{"compound": "SnNi3S4", "space_group": "P-43m, no. 215", "method": "DFT (r2SCAN)", "K0 [GPa]": 53}